First-principles data

## cubic Cu3AsS4 (P-43m, no. 215), Ir replacing Cu, substituted fraction x = 1/12
r²SCAN results
density of states within about 0.4 eV of the Fermi level: 0.344 states/eV per atom

## tetragonal SnCuAg2Se4 (I-42m, no. 121)
GGA-PBEsol results
formation energy: -0.2 eV/atom

## monoclinic Al4In8P6SbAs5 (Cm, no. 8)
PET-OMat-S (machine-learned potential) results
formation energy: -0.3 eV/atom

## cubic Mo15Nb (Pm-3m, no. 221), neutral antisite Nb on the Mo sublattice (site 1 of 4), 32-atom supercell
r²SCAN results
mean outward shift of the defect site's first shell of neighbours: 0.020 Å
largest shift of a host atom: 0.020 Å

## tetragonal FeScSi(100) slab (I4/mmm, no. 139), 7.7 Å thick layer
MACE-MPA-0 (machine-learned potential) results
surface energy: 1.8 J/m2

## hexagonal ZnAuRh2Ba4(11-20) slab (P-6m2, no. 187), 6.8 Å thick layer
LDA results
work function: 1.8 eV

## CuInS2 (Pna21), (010) surface, 3.9 Å film
GGA-PBEsol results
electron affinity: 4.1 eV
observed: CuInS2 (chalcopyrite, I-42d): electron affinity = 4.04 eV

## tetragonal GaSrN (P4/nmm, no. 129)
MACE-MPA-0 (machine-learned potential) results
volume: 19 Å³/atom

## trigonal ZnCd2SSe2(11-20) slab (P3m1, no. 156), 4.1 Å thick layer
r²SCAN results
surface energy: 0.3 J/m2

## rhombohedral ScY3O (R-3m, no. 166), Cl replacing O, substituted fraction x = 1/7
GGA-PBEsol results
density of states within about 0.4 eV of the Fermi level: 1.149 states/eV per atom

## tetragonal GaY2Si2 (P4/mbm, no. 127), neutral antisite Si on the Ga sublattice, 30-atom supercell
HSE results
density of states within about 0.4 eV of the Fermi level: 0.305 states/eV per atom

## PbMn2Cl6 (P-31m), (11-20) surface, 12.9 Å film
HSE results
electron affinity: 3.1 eV